Cd7S5Se2 in #160 | PBE | unit-cell parameter a 4.247 Å | lattice parameter c 72.91 Å
RuNiAl2, (110)-oriented film, about 10 Å thick, with Ge for the outermost Al | LDA | electronic density of states near the Fermi level (within about 0.2 eV) 0.351 states/eV per atom